Relaxed structures from a DFT study of Sb substituting for Si at the coincidence interface of Pnma NiSi(010) with Ta-terminated WC-type TaN(0001)

They can include metastable forms and reference structures, such as a clean host or a free molecule. Learned potentials proposed many of the starting structures, and made any amorphous part.

A periodic cell (N57Ni72SbSi71Ta76), relaxed in r2SCAN with the first 58 atoms held:
277
Lattice="5.1101 5.5699 0 -15.3303 11.1397 0 -0.7997 1.3897 23.2833" pbc="T T T"
Ni -5.706 10.782 0.133
Si 3.203 4.311 0.188
Ni 1.537 6.147 0.25
Si -11.714 9.911 0.244
Ni -13.407 11.469 0.21
Si -9.02 13.521 0.212
Ni -1.057 0.913 0.331
Si 0.641 2.353 0.281
Si -1.726 4.547 0.31
Si -9.802 7.371 0.289
Si -7.123 8.72 0.261
Ni -8.191 11.133 0.304
Ni -10.764 12.067 0.304
Ni -5.947 6.6 0.428
Ni -0.877 6.773 0.406
Si -4.217 8.342 0.368
Si -1.801 9.191 0.352
Ni -3.2 11.145 0.428
Ni -3.438 6.082 0.469
Si 0.846 8.458 0.471
N -1.903 2.437 19.924
N 2.139 5.364 19.903
N 0.242 7.666 19.917
N -12.416 11.509 19.925
N -9.488 11.824 19.906
N -6.497 12.125 19.926
N -14.309 13.854 19.919
N -11.359 14.149 19.904
N -8.415 14.457 19.9
N -10.294 16.795 19.917
N -3.801 4.75 19.964
N -0.84 5.051 19.951
N -5.695 7.109 19.98
N -2.747 7.384 19.996
N -10.554 9.184 19.959
N -7.588 9.476 19.951
N -4.634 9.766 19.971
N -1.7 10.045 20.001
N -3.565 12.411 19.983
Ta 1.862 7.042 21.324
Ta -7.904 11.197 21.326
Ta -9.766 13.466 21.331
Ta -0.34 1.745 21.382
Ta 0.819 4.392 21.363
Ta -4.139 6.348 21.449
Ta -1.116 6.737 21.421
Ta -5.986 8.781 21.414
Ta -0.087 9.301 21.376
Ta -4.951 11.445 21.409
Ta -12.706 13.131 21.354
Ta -6.839 13.784 21.362
Ta -11.604 15.769 21.408
Ta -8.736 16.132 21.385
Ta -2.147 4.115 21.474
Ta -7.13 6.185 21.466
Ta -8.928 8.512 21.467
Ta -3.072 9.076 21.471
Ta -10.824 10.837 21.452
Ni -10.8 14.223 1.741
Si -9.957 16.373 1.747
Si -7.134 12.467 1.802
Si -12.506 12.716 1.822
Ni -0.774 3.143 1.941
Ni 1.78 3.716 1.891
Si 0.144 5.338 1.924
Si 2.621 7.214 1.948
Si -9.845 10.755 1.916
Ni -8.217 14.83 1.856
Ni -10.764 8.623 1.97
Ni -3.243 3.894 2.138
Si -4.977 5.376 2.097
Si -7.447 6.961 2.125
Ni -5.749 8.607 2.127
Si -2.349 7.158 2.151
Ni -0.649 8.696 2.219
Ni -8.222 9.209 2.189
Si -4.84 10.791 2.181
Ni -3.184 9.304 2.255
Ni -0.758 0.94 3.448
Si 3.489 4.314 3.447
Si 0.93 2.443 3.544
Ni -13.496 11.405 3.5
Ni -10.904 12.109 3.481
Si -9.215 13.608 3.495
Ni 1.799 5.861 3.61
Si -11.788 9.918 3.556
Ni -8.345 11.421 3.62
Si -1.584 4.404 3.695
Ni -0.725 6.563 3.743
Si -9.279 7.988 3.726
Ni -5.845 12.075 3.748
Ni -3.301 5.875 3.788
Si -4.199 8.047 3.847
Si 0.965 8.073 3.771
Si -6.691 9.861 3.793
Ni -5.858 6.533 3.881
Si -1.586 9.928 3.861
Ni -3.301 11.389 3.853
Ni -10.859 14.212 5.144
Si -10.004 16.396 5.133
Ni -0.607 3.074 5.242
Ni 1.937 3.73 5.214
Si 2.831 7.123 5.235
Si -10.014 10.846 5.216
Si -12.531 12.688 5.151
Ni -8.315 14.889 5.206
Si 0.279 5.265 5.332
Ni -10.905 8.654 5.3
Si -7.474 12.711 5.295
Ni -3.146 3.747 5.409
Si -2.306 7.133 5.438
Ni -8.343 9.309 5.369
Si -4.941 10.796 5.448
Si -4.847 5.219 5.462
Si -7.475 7.132 5.49
Ni -5.771 8.628 5.547
Ni -0.611 8.631 5.473
Ni -3.209 9.292 5.496
Ni -0.689 0.964 6.819
Ni -13.502 11.437 6.826
Si 0.956 2.509 6.927
Ni 1.923 5.856 6.931
Ni -8.482 11.452 6.93
Ni -10.985 12.123 6.873
Si -9.314 13.66 6.875
Si -11.788 15.423 6.88
Si -1.468 4.36 6.982
Ni -0.628 6.539 7.04
Si -9.42 8.071 7.007
Si -11.819 9.914 6.954
Ni -3.212 5.82 7.096
Ni -5.774 6.478 7.085
Si 1.056 8.046 7.104
Si -6.807 9.946 7.115
Ni -3.359 11.332 7.052
Ni -5.942 12.123 7.07
Si -4.099 8.018 7.193
Si -1.602 9.853 7.188
Si -10.015 16.442 8.444
Ni -8.329 14.946 8.531
Ni 1.998 3.707 8.57
Si 3.006 7.064 8.601
Ni -8.456 9.338 8.601
Si -10.063 10.939 8.605
Si -12.55 12.644 8.553
Si -7.656 12.745 8.625
Ni -10.84 14.203 8.597
Ni -0.486 3.241 8.659
Ni -3.008 3.739 8.688
Si 0.497 5.392 8.736
Si -2.189 6.992 8.741
Ni -5.706 8.717 8.733
Si -4.962 10.91 8.739
Si -4.803 5.202 8.799
Ni -0.517 8.582 8.792
Ni -11.017 8.651 8.773
Sb -7.47 7.085 8.858
Ni -3.204 9.275 8.896
Ni -13.653 11.475 10.17
Ni -3.219 5.617 10.433
Ni 2.285 5.608 10.417
Ni -11.122 12.141 10.364
Si 0.861 2.575 10.47
Si -1.131 4.719 10.516
Si -12.059 9.925 10.52
Ni -6.546 11.948 10.532
Si -12.074 14.565 10.5
Si -9.483 14.732 10.489
Ni -1.735 2.469 10.643
Si 4.5 6.003 10.592
Ni -5.743 6.404 10.604
Ni 0.119 6.678 10.578
Si -9.897 7.668 10.605
Si -4.239 7.973 10.603
Si -7.346 9.722 10.623
Si -1.535 9.947 10.601
Si -8.841 12.184 10.647
Si 1.17 8.745 10.655
Ni -9.72 9.939 10.682
Ni -3.254 11.521 10.742
Ni -2.047 7.816 10.791
Ni -5.076 9.986 10.751
Ta -12.736 13.173 12.634
Ta 0.72 4.404 12.651
Ta 1.792 6.994 12.701
Ta -13.8 10.524 12.692
Ta -9.764 13.48 12.73
Ta -6.733 13.801 12.68
Ta -11.654 15.834 12.736
Ta -0.353 1.763 12.79
Ta -2.303 4.085 12.763
Ta -7.032 6.112 12.839
Ta -4.084 6.432 12.793
Ta -1.182 6.64 12.787
Ta -8.818 8.498 12.779
Ta -5.971 8.747 12.774
Ta -3.073 9.16 12.768
Ta -0.124 9.351 12.762
Ta -10.809 10.9 12.768
Ta -7.855 11.159 12.796
Ta -4.93 11.468 12.799
N -1.948 2.413 14.193
N 1.018 2.73 14.172
N -3.855 4.767 14.237
N -0.879 5.036 14.207
N 2.086 5.357 14.16
N -2.762 7.42 14.23
N 0.188 7.678 14.195
N -10.518 9.183 14.184
N -7.546 9.472 14.244
N -4.65 9.773 14.234
N -12.43 11.509 14.164
N -9.449 11.818 14.217
N -6.492 12.127 14.219
N -11.373 14.152 14.16
N -8.371 14.457 14.166
N -10.277 16.792 14.189
N -8.645 6.829 14.251
N -5.685 7.108 14.261
N -1.694 10.049 14.262
Ta -0.332 1.74 15.619
Ta -2.223 4.076 15.637
Ta 0.742 4.375 15.593
Ta -1.148 6.715 15.644
Ta 1.813 7.012 15.608
Ta -0.071 9.353 15.65
Ta -10.817 10.838 15.623
Ta -7.852 11.138 15.644
Ta -12.706 13.176 15.588
Ta -9.742 13.478 15.608
Ta -6.776 13.778 15.609
Ta -11.631 15.811 15.604
Ta -8.667 16.112 15.601
Ta -7.055 6.143 15.687
Ta -4.1 6.428 15.669
Ta -8.928 8.495 15.652
Ta -5.975 8.783 15.666
Ta -3.028 9.069 15.667
Ta -4.898 11.428 15.662
N 2.093 5.352 17.042
N -12.429 11.518 17.046
N -14.308 13.863 17.044
N -11.356 14.154 17.038
N -8.392 14.456 17.044
N -10.276 16.789 17.049
N -1.939 2.425 17.061
N -3.826 4.761 17.097
N -0.865 5.056 17.074
N -5.703 7.115 17.117
N -2.752 7.405 17.108
N 0.207 7.697 17.076
N -10.546 9.18 17.07
N -7.584 9.469 17.092
N -4.626 9.758 17.107
N -1.674 10.042 17.116
N -9.471 11.815 17.06
N -6.506 12.118 17.075
N -3.55 12.405 17.109
Ta -0.327 1.745 18.496
Ta -2.207 4.083 18.533
Ta 0.753 4.378 18.496
Ta -1.136 6.715 18.532
Ta 1.831 7.016 18.489
Ta -8.936 8.497 18.544
Ta -5.978 8.779 18.548
Ta -0.06 9.353 18.533
Ta -10.824 10.835 18.517
Ta -7.862 11.133 18.505
Ta -4.902 11.425 18.54
Ta -12.704 13.177 18.484
Ta -9.749 13.477 18.48
Ta -6.786 13.777 18.506
Ta -11.626 15.815 18.491
Ta -8.669 16.112 18.494
Ta -7.056 6.139 18.567
Ta -4.095 6.423 18.558
Ta -3.02 9.064 18.565

A periodic cell (N57Ni72SbSi71Ta76), relaxed in r2SCAN with the first 58 atoms held:
277
Lattice="5.1101 5.5699 0 -15.3303 11.1397 0 -0.7997 1.3897 23.2833" pbc="T T T"
Ni -5.706 10.782 0.133
Si 3.203 4.311 0.188
Ni 1.537 6.147 0.25
Si -11.714 9.911 0.244
Ni -13.407 11.469 0.21
Si -9.02 13.521 0.212
Ni -1.057 0.913 0.331
Si 0.641 2.353 0.281
Si -1.726 4.547 0.31
Si -9.802 7.371 0.289
Si -7.123 8.72 0.261
Ni -8.191 11.133 0.304
Ni -10.764 12.067 0.304
Ni -5.947 6.6 0.428
Ni -0.877 6.773 0.406
Si -4.217 8.342 0.368
Si -1.801 9.191 0.352
Ni -3.2 11.145 0.428
Ni -3.438 6.082 0.469
Si 0.846 8.458 0.471
N -1.903 2.437 19.924
N 2.139 5.364 19.903
N 0.242 7.666 19.917
N -12.416 11.509 19.925
N -9.488 11.824 19.906
N -6.497 12.125 19.926
N -14.309 13.854 19.919
N -11.359 14.149 19.904
N -8.415 14.457 19.9
N -10.294 16.795 19.917
N -3.801 4.75 19.964
N -0.84 5.051 19.951
N -5.695 7.109 19.98
N -2.747 7.384 19.996
N -10.554 9.184 19.959
N -7.588 9.476 19.951
N -4.634 9.766 19.971
N -1.7 10.045 20.001
N -3.565 12.411 19.983
Ta 1.862 7.042 21.324
Ta -7.904 11.197 21.326
Ta -9.766 13.466 21.331
Ta -0.34 1.745 21.382
Ta 0.819 4.392 21.363
Ta -4.139 6.348 21.449
Ta -1.116 6.737 21.421
Ta -5.986 8.781 21.414
Ta -0.087 9.301 21.376
Ta -4.951 11.445 21.409
Ta -12.706 13.131 21.354
Ta -6.839 13.784 21.362
Ta -11.604 15.769 21.408
Ta -8.736 16.132 21.385
Ta -2.147 4.115 21.474
Ta -7.13 6.185 21.466
Ta -8.928 8.512 21.467
Ta -3.072 9.076 21.471
Ta -10.824 10.837 21.452
Ni -10.797 14.218 1.738
Si -9.954 16.366 1.742
Si -7.128 12.457 1.807
Si -12.501 12.714 1.82
Ni -0.778 3.146 1.944
Ni 1.775 3.713 1.887
Si 0.139 5.338 1.923
Si 2.618 7.219 1.947
Si -9.842 10.749 1.912
Ni -8.212 14.821 1.856
Ni -10.762 8.618 1.966
Ni -3.252 3.904 2.135
Si -4.98 5.386 2.1
Si -7.459 6.96 2.12
Ni -5.753 8.606 2.123
Si -2.365 7.161 2.151
Ni -0.658 8.705 2.222
Ni -8.222 9.203 2.195
Si -4.849 10.79 2.183
Ni -3.193 9.308 2.251
Ni -0.76 0.933 3.437
Si 3.477 4.306 3.438
Si 0.928 2.431 3.536
Ni -13.481 11.39 3.485
Ni -10.9 12.092 3.481
Si -9.204 13.583 3.486
Ni 1.787 5.866 3.601
Si -11.772 9.897 3.563
Ni -8.341 11.405 3.624
Si -1.604 4.412 3.692
Ni -0.742 6.576 3.732
Si -9.288 7.985 3.729
Ni -3.319 5.886 3.805
Si 0.952 8.089 3.772
Si -6.688 9.85 3.802
Ni -5.843 12.06 3.763
Ni -5.875 6.547 3.872
Si -4.213 8.064 3.855
Si -1.605 9.949 3.853
Ni -3.316 11.391 3.857
Si -12.536 12.683 5.139
Ni -10.854 14.177 5.121
Si -9.979 16.335 5.067
Ni -0.613 3.08 5.236
Ni 1.921 3.72 5.194
Si 2.819 7.149 5.205
Si -10.008 10.827 5.22
Ni -8.293 14.862 5.196
Si 0.244 5.263 5.308
Ni -10.891 8.629 5.325
Si -7.465 12.685 5.309
Ni -3.167 3.775 5.418
Si -2.326 7.157 5.433
Ni -8.346 9.288 5.372
Si -4.894 5.266 5.494
Si -7.48 7.111 5.514
Ni -0.647 8.664 5.455
Ni -3.225 9.306 5.522
Si -4.937 10.795 5.483
Ni -5.791 8.624 5.556
Ni -0.63 0.894 6.677
Ni 1.873 5.832 6.825
Ni -13.482 11.438 6.811
Si -11.802 15.4 6.835
Si 0.911 2.545 6.95
Ni -8.486 11.422 6.939
Ni -10.982 12.108 6.878
Si -9.312 13.641 6.867
Si -1.46 4.393 6.989
Ni -0.652 6.565 7.035
Si -9.375 8.005 7.043
Si -11.81 9.905 6.952
Ni -3.239 5.851 7.062
Si 0.976 8.1 7.058
Ni -5.945 12.088 7.088
Ni -5.87 6.513 7.18
Si -4.179 8.036 7.218
Si -6.847 9.884 7.164
Si -1.619 9.866 7.214
Ni -3.336 11.367 7.15
Si -9.989 16.415 8.392
Si -12.554 12.666 8.53
Ni -8.316 14.924 8.511
Ni 2.012 3.733 8.572
Ni -3.056 3.838 8.634
Sb 3.072 7.072 8.625
Si -10.041 10.894 8.605
Si -7.651 12.724 8.622
Ni -10.837 14.218 8.584
Si -2.262 7.062 8.69
Ni -8.469 9.192 8.69
Ni -0.428 3.476 8.785
Si -4.857 5.236 8.789
Si 0.54 5.518 8.777
Si -7.536 7.092 8.832
Ni -11.018 8.634 8.768
Ni -5.858 8.625 8.811
Ni -0.516 8.591 8.808
Si -4.972 10.878 8.756
Ni -3.236 9.277 8.895
Ni -13.643 11.453 10.119
Ni -11.114 12.141 10.348
Ni -3.299 5.648 10.436
Ni -5.883 6.521 10.442
Si 0.928 2.521 10.466
Ni 2.303 5.534 10.537
Si -9.767 7.665 10.499
Si -12.044 9.928 10.508
Ni -6.491 11.965 10.51
Si -12.023 14.535 10.513
Si -9.439 14.707 10.469
Si -1.167 4.942 10.557
Si -4.255 7.952 10.591
Si -7.323 9.698 10.614
Si -1.499 9.972 10.607
Ni -3.221 11.493 10.569
Si -8.816 12.164 10.642
Si -3.822 3.252 10.67
Ni 0.199 6.798 10.651
Ni -9.72 9.94 10.697
Si -10.754 17.094 10.676
Ni -1.53 2.626 10.787
Ni -2.047 7.807 10.769
Ni -5.062 9.973 10.761
Ta -12.727 13.176 12.644
Ta 0.724 4.404 12.669
Ta 1.817 7.01 12.723
Ta -13.802 10.529 12.685
Ta -9.756 13.483 12.718
Ta -6.711 13.804 12.659
Ta -0.326 1.764 12.837
Ta -2.294 4.106 12.789
Ta -7.032 6.109 12.785
Ta -4.108 6.437 12.785
Ta -1.188 6.655 12.808
Ta -8.821 8.509 12.775
Ta -5.967 8.75 12.773
Ta -3.073 9.152 12.752
Ta -0.112 9.321 12.755
Ta -10.807 10.905 12.764
Ta -7.835 11.162 12.782
Ta -4.903 11.482 12.77
Ta -11.647 15.829 12.77
N -1.936 2.42 14.218
N 1.03 2.735 14.197
N -3.855 4.766 14.239
N -0.871 5.043 14.222
N 2.087 5.362 14.171
N -8.637 6.832 14.236
N -5.689 7.108 14.246
N -2.766 7.421 14.225
N 0.195 7.674 14.209
N -10.508 9.187 14.178
N -7.538 9.474 14.237
N -4.642 9.775 14.221
N -1.689 10.048 14.238
N -12.425 11.508 14.165
N -9.439 11.819 14.209
N -6.477 12.128 14.203
N -11.365 14.148 14.17
N -8.364 14.459 14.155
N -10.269 16.787 14.213
Ta -0.328 1.741 15.64
Ta -2.222 4.079 15.649
Ta 0.746 4.379 15.605
Ta 1.816 7.015 15.62
Ta -8.922 8.496 15.644
Ta -0.071 9.355 15.648
Ta -10.809 10.838 15.619
Ta -7.844 11.14 15.635
Ta -4.891 11.429 15.649
Ta -12.698 13.175 15.596
Ta -9.733 13.477 15.604
Ta -6.768 13.779 15.6
Ta -11.625 15.81 15.619
Ta -8.66 16.11 15.603
Ta -7.052 6.143 15.669
Ta -4.101 6.429 15.663
Ta -1.148 6.719 15.652
Ta -5.971 8.785 15.659
Ta -3.026 9.072 15.657
N -12.423 11.516 17.048
N -11.35 14.151 17.043
N -8.386 14.454 17.042
N -1.938 2.427 17.071
N -3.827 4.764 17.097
N -0.863 5.059 17.081
N 2.096 5.353 17.051
N -5.703 7.115 17.11
N -2.753 7.408 17.106
N 0.208 7.7 17.08
N -10.541 9.18 17.066
N -7.58 9.47 17.087
N -4.624 9.76 17.1
N -1.675 10.045 17.109
N -9.465 11.814 17.057
N -6.501 12.118 17.068
N -3.546 12.405 17.101
N -14.303 13.864 17.054
N -10.27 16.787 17.058
Ta -0.325 1.745 18.502
Ta -2.207 4.085 18.537
Ta 0.754 4.379 18.502
Ta -1.137 6.718 18.534
Ta 1.831 7.017 18.494
Ta -8.934 8.497 18.54
Ta -5.977 8.78 18.544
Ta -0.061 9.355 18.533
Ta -10.821 10.834 18.515
Ta -7.859 11.133 18.502
Ta -4.9 11.426 18.535
Ta -12.701 13.176 18.487
Ta -9.745 13.475 18.479
Ta -6.782 13.776 18.502
Ta -11.624 15.814 18.496
Ta -8.665 16.11 18.495
Ta -7.055 6.14 18.561
Ta -4.095 6.425 18.557
Ta -3.02 9.066 18.561

A periodic cell (N57Ni72SbSi71Ta76), relaxed in r2SCAN with the first 58 atoms held:
277
Lattice="5.1101 5.5699 0 -15.3303 11.1397 0 -0.7997 1.3897 23.2833" pbc="T T T"
Ni -5.706 10.782 0.133
Si 3.203 4.311 0.188
Ni 1.537 6.147 0.25
Si -11.714 9.911 0.244
Ni -13.407 11.469 0.21
Si -9.02 13.521 0.212
Ni -1.057 0.913 0.331
Si 0.641 2.353 0.281
Si -1.726 4.547 0.31
Si -9.802 7.371 0.289
Si -7.123 8.72 0.261
Ni -8.191 11.133 0.304
Ni -10.764 12.067 0.304
Ni -5.947 6.6 0.428
Ni -0.877 6.773 0.406
Si -4.217 8.342 0.368
Si -1.801 9.191 0.352
Ni -3.2 11.145 0.428
Ni -3.438 6.082 0.469
Si 0.846 8.458 0.471
N -1.903 2.437 19.924
N 2.139 5.364 19.903
N 0.242 7.666 19.917
N -12.416 11.509 19.925
N -9.488 11.824 19.906
N -6.497 12.125 19.926
N -14.309 13.854 19.919
N -11.359 14.149 19.904
N -8.415 14.457 19.9
N -10.294 16.795 19.917
N -3.801 4.75 19.964
N -0.84 5.051 19.951
N -5.695 7.109 19.98
N -2.747 7.384 19.996
N -10.554 9.184 19.959
N -7.588 9.476 19.951
N -4.634 9.766 19.971
N -1.7 10.045 20.001
N -3.565 12.411 19.983
Ta 1.862 7.042 21.324
Ta -7.904 11.197 21.326
Ta -9.766 13.466 21.331
Ta -0.34 1.745 21.382
Ta 0.819 4.392 21.363
Ta -4.139 6.348 21.449
Ta -1.116 6.737 21.421
Ta -5.986 8.781 21.414
Ta -0.087 9.301 21.376
Ta -4.951 11.445 21.409
Ta -12.706 13.131 21.354
Ta -6.839 13.784 21.362
Ta -11.604 15.769 21.408
Ta -8.736 16.132 21.385
Ta -2.147 4.115 21.474
Ta -7.13 6.185 21.466
Ta -8.928 8.512 21.467
Ta -3.072 9.076 21.471
Ta -10.824 10.837 21.452
Ni -10.799 14.225 1.743
Si -9.955 16.376 1.749
Si -7.126 12.463 1.808
Si -12.506 12.72 1.821
Ni -0.777 3.15 1.944
Ni 1.776 3.723 1.891
Si 0.14 5.346 1.929
Si 2.617 7.222 1.947
Si -9.841 10.757 1.919
Ni -8.216 14.832 1.857
Ni -10.76 8.625 1.971
Ni -3.249 3.903 2.138
Si -4.978 5.382 2.096
Si -7.449 6.967 2.12
Ni -5.744 8.61 2.123
Si -2.356 7.162 2.151
Ni -0.652 8.703 2.219
Ni -8.213 9.216 2.198
Si -4.836 10.794 2.181
Ni -3.181 9.309 2.253
Ni -0.762 0.95 3.445
Si 3.484 4.326 3.442
Si 0.926 2.45 3.542
Ni -13.493 11.412 3.499
Ni -10.903 12.11 3.485
Si -9.215 13.607 3.493
Ni 1.793 5.877 3.612
Si -11.783 9.916 3.562
Ni -8.336 11.422 3.627
Si -1.597 4.421 3.694
Ni -0.736 6.58 3.745
Si -9.273 7.987 3.725
Ni -3.314 5.891 3.8
Si 0.953 8.091 3.776
Si -6.673 9.863 3.797
Ni -5.831 12.07 3.761
Ni -5.857 6.542 3.87
Si -4.197 8.063 3.853
Si -1.586 9.938 3.864
Ni -3.294 11.391 3.851
Si -12.533 12.7 5.149
Ni -10.865 14.222 5.141
Si -10.008 16.407 5.129
Ni -0.616 3.093 5.236
Ni 1.929 3.747 5.204
Si 2.82 7.154 5.227
Si -10.007 10.84 5.217
Ni -8.316 14.899 5.195
Si 0.267 5.28 5.329
Ni -10.881 8.649 5.312
Si -7.461 12.727 5.285
Ni -3.171 3.78 5.408
Si -2.316 7.151 5.448
Ni -8.328 9.3 5.353
Si -4.879 5.27 5.503
Si -7.448 7.112 5.502
Ni -5.764 8.624 5.548
Ni -0.625 8.662 5.486
Ni -3.202 9.303 5.524
Si -4.908 10.789 5.464
Ni -0.7 0.986 6.812
Ni -13.511 11.456 6.819
Si 0.943 2.527 6.914
Ni 1.909 5.886 6.914
Si -11.825 9.948 6.918
Ni -8.452 11.434 6.892
Ni -10.985 12.127 6.886
Si -9.318 13.644 6.85
Si -11.798 15.461 6.859
Si -1.492 4.392 6.97
Ni -0.638 6.567 7.033
Si -9.321 8.002 6.999
Ni -5.91 12.093 7.044
Ni -3.233 5.847 7.103
Si 1.048 8.074 7.101
Si -6.809 9.899 7.139
Ni -3.312 11.375 7.144
Ni -5.84 6.517 7.193
Si -4.147 8.043 7.231
Si -1.598 9.879 7.219
Ni 1.971 3.749 8.536
Si -12.574 12.685 8.544
Ni -8.378 14.931 8.459
Si -10.015 16.48 8.451
Ni -0.514 3.265 8.638
Si 2.989 7.084 8.588
Ni -10.938 8.624 8.591
Si -9.947 10.952 8.569
Si -7.6 12.735 8.564
Ni -10.877 14.232 8.559
Ni -3.021 3.766 8.691
Si 0.472 5.426 8.719
Si -2.2 7.041 8.728
Ni -8.431 9.206 8.653
Si -4.956 10.897 8.748
Si -4.812 5.238 8.817
Si -7.512 7.103 8.823
Ni -5.832 8.642 8.802
Ni -0.504 8.606 8.804
Ni -3.211 9.3 8.897
Ni -13.709 11.628 10.217
Ni -11.028 12.275 10.33
Ni 2.246 5.634 10.401
Ni -3.206 5.666 10.422
Ni -5.869 6.552 10.436
Si 0.778 2.653 10.473
Si -1.127 4.723 10.519
Si -9.711 7.752 10.451
Sb -12.046 9.861 10.478
Ni -6.418 12.004 10.497
Si -12.172 14.596 10.474
Si -9.672 14.688 10.475
Ni -1.771 2.479 10.633
Si 4.452 6.013 10.578
Ni 0.1 6.699 10.581
Si -4.23 7.96 10.591
Si -7.252 9.714 10.594
Si -1.472 10.013 10.619
Ni -3.21 11.541 10.584
Si -8.718 12.263 10.637
Si 1.141 8.788 10.661
Ni -9.531 10.074 10.665
Ni -2.032 7.869 10.778
Ni -5.019 9.989 10.758
Ta 0.715 4.395 12.646
Ta -12.73 13.16 12.632
Ta 1.791 6.988 12.695
Ta -13.825 10.518 12.722
Ta -6.736 13.769 12.727
Ta -11.658 15.814 12.721
Ta -0.358 1.755 12.782
Ta -2.311 4.08 12.761
Ta -7.029 6.119 12.791
Ta -4.104 6.426 12.774
Ta -1.197 6.633 12.778
Ta -8.822 8.512 12.764
Ta -5.96 8.752 12.772
Ta -3.07 9.158 12.757
Ta -0.132 9.326 12.778
Ta -10.785 10.895 12.793
Ta -7.832 11.153 12.786
Ta -4.905 11.487 12.772
Ta -9.745 13.469 12.753
N -1.952 2.406 14.189
N 1.016 2.724 14.168
N -3.859 4.76 14.233
N -0.885 5.03 14.202
N 2.085 5.351 14.156
N -8.637 6.831 14.238
N -5.688 7.108 14.247
N -2.77 7.414 14.215
N 0.185 7.664 14.195
N -10.509 9.181 14.2
N -7.537 9.47 14.238
N -4.641 9.775 14.224
N -1.695 10.05 14.247
N -12.431 11.507 14.171
N -9.436 11.81 14.228
N -6.476 12.117 14.228
N -11.367 14.142 14.162
N -8.368 14.446 14.192
N -10.278 16.784 14.186
Ta -0.333 1.736 15.616
Ta -2.225 4.071 15.634
Ta 0.74 4.37 15.59
Ta -1.151 6.71 15.64
Ta 1.812 7.007 15.605
Ta -8.921 8.493 15.648
Ta -0.073 9.349 15.649
Ta -10.813 10.834 15.632
Ta -7.843 11.133 15.645
Ta -12.706 13.173 15.588
Ta -9.739 13.473 15.619
Ta -6.769 13.774 15.623
Ta -11.632 15.806 15.601
Ta -8.665 16.108 15.608
Ta -7.052 6.141 15.672
Ta -4.101 6.424 15.66
Ta -5.97 8.781 15.661
Ta -3.026 9.067 15.659
Ta -4.889 11.425 15.654
N 2.092 5.348 17.04
N -14.31 13.86 17.043
N -11.357 14.152 17.039
N -10.277 16.786 17.049
N -1.94 2.422 17.06
N -3.827 4.76 17.094
N -0.867 5.053 17.071
N -5.702 7.112 17.111
N -2.753 7.403 17.103
N 0.206 7.693 17.075
N -10.54 9.178 17.076
N -7.58 9.466 17.091
N -4.623 9.757 17.103
N -1.675 10.042 17.11
N -12.428 11.516 17.05
N -9.467 11.811 17.066
N -6.501 12.113 17.078
N -3.545 12.402 17.104
N -8.39 14.454 17.052
Ta -0.328 1.744 18.495
Ta -2.207 4.082 18.531
Ta 0.752 4.377 18.495
Ta -1.137 6.714 18.529
Ta 1.83 7.014 18.488
Ta -8.933 8.495 18.543
Ta -5.976 8.778 18.545
Ta -0.06 9.352 18.532
Ta -10.822 10.833 18.52
Ta -7.859 11.131 18.506
Ta -4.899 11.424 18.537
Ta -12.705 13.176 18.484
Ta -9.749 13.475 18.483
Ta -6.784 13.775 18.509
Ta -11.627 15.814 18.491
Ta -8.669 16.111 18.497
Ta -7.054 6.138 18.562
Ta -4.094 6.422 18.555
Ta -3.019 9.063 18.561
